First-principles data

Q: What does vdW-DF2 give for CH3 adsorbed on bare W(110) (coverage 0.88 per nm², intact)?
A: The d_min(C_ads-W_surf) is 2.35 Å.